Task: estimate the LAK on r²SCAN geometries result for an In atom (bonded to 6 O at 2.09 to 2.36 Å) in In-Zn-O in the amorphous phase (In:Zn at. ratio 2:1) (defect-free quenched configuration #8) (remark: such values missed their lab check, which had only other elements; a learned potential made the glass).
Answer: ¹¹⁵In NMR quadrupolar coupling parameter C_Q -123 MHz

Q: What does LAK on r²SCAN geometries give for an In atom (bonded to 6 O; 3.09 Å from the defect) at interstitial H (charge -1; as a hydroxyl; nearest metals Zn at 2.5 Å, In at 2.6 Å, In at 2.6 Å, In at 2.7 Å and In at 3.1 Å) in amorphous In-Zn oxide (In:Zn = 5:1) (remark: such values missed their lab check, which had only other elements; a learned potential made the glass; it may ionize in a larger cell; metals trap two of the electrons, and in HSE06 such forms are almost never as stable as charge +1; includes a lasting rearrangement of the glass)?
A: The ¹¹⁵In NMR quadrupolar coupling parameter C_Q is -283 MHz.

Task: estimate the r2SCAN meta-GGA result for an In atom (bonded to 6 O; 3.08 Å from the defect) at interstitial H (charge -1; as a hydroxyl; nearest metals Ga at 2.4 Å, Ga at 2.4 Å, Ga at 2.5 Å, In at 2.6 Å and Ga at 3.1 Å) in In-Ga-O in the amorphous phase (In:Ga at. ratio 1:2) (remark: such values missed their lab check, which had only other elements; a learned potential made the glass; metals trap two of the electrons, and in HSE06 such forms are almost never as stable as charge +1; includes a lasting rearrangement of the glass; the sign means little, as η is near 1).
Answer: ¹¹⁵In NMR quadrupolar coupling parameter C_Q 235 MHz and asymmetry ηQ of the quadrupole coupling tensor 0.91

Q: What does LAK on r²SCAN geometries give for an In atom (neighbours O at 2.12, 2.14, 2.15 and 2.19 Å; H at 1.76 Å; nearest metal Ga at 3.15 Å; 1.76 Å from the defect) at interstitial H (charge -1; as H on metal; nearest metals In at 1.8 Å, Zn at 2.1 Å, Ga at 2.7 Å, Zn at 3.1 Å and Ga at 3.5 Å) in a-InGaZnO (In:Ga:Zn = 3:2:1) (remark: such values missed their lab check, which had only other elements; a learned potential made the glass; usually not the lowest form at this charge)?
A: The ¹¹⁵In NMR quadrupolar coupling parameter C_Q is -181 MHz and the asymmetry ηQ of the quadrupole coupling tensor is 0.45.

Q: What does r2SCAN meta-GGA give for an In atom (bonded to 5 O; 3.44 Å from the defect) at interstitial H (charge -1; as a hydroxyl; nearest metals In at 2.6 Å, In at 2.7 Å, In at 2.9 Å, In at 3.2 Å and In at 3.2 Å) in amorphous-phase In2O3 (remark: such values missed their lab check, which had only other elements; a learned potential made the glass; metals trap two of the electrons, and in HSE06 such forms are almost never as stable as charge +1; includes a lasting rearrangement of the glass)?
A: The ¹¹⁵In NMR quadrupolar coupling parameter C_Q is 115 MHz and the asymmetry ηQ of the quadrupole coupling tensor is 0.81.

Q: What does r2SCAN meta-GGA give for an In atom (bonded to 5 O and 1 H; to 5 O without the defect; 2.17 Å from the defect) at interstitial H (charge -1; as H on metal; nearest metals Zn at 1.6 Å, Zn at 1.9 Å, In at 2.2 Å, Zn at 3.0 Å and In at 3.4 Å) in In-Zn-O in the amorphous phase (In:Zn at. ratio 1:2) (remark: such values missed their lab check, which had only other elements; a learned potential made the glass; usually not the lowest form at this charge)?
A: The ¹¹⁵In NMR quadrupolar coupling parameter C_Q is 142 MHz and the asymmetry ηQ of the quadrupole coupling tensor is 0.36.

Q: What does r²SCAN with semicore states give for an In atom (bonded to 5 O at 2.08 to 2.19 Å) in a-InGaZnO (In:Ga:Zn = 2:1:3) (defect-free quenched configuration #5) (remark: such values missed their lab check, which had only other elements; a learned potential made the glass)?
A: The ¹¹⁵In NMR quadrupolar coupling parameter C_Q is 188 MHz.

Q: What does r²SCAN with semicore states give for an In atom (bonded to 5 O at 2.06 to 2.34 Å) in a-InGaZnO (In:Ga:Zn = 1:1:2) (defect-free quenched configuration #7) (remark: such values missed their lab check, which had only other elements; a learned potential made the glass; the sign means little, as η is near 1)?
A: The ¹¹⁵In NMR quadrupolar coupling parameter C_Q is -215 MHz.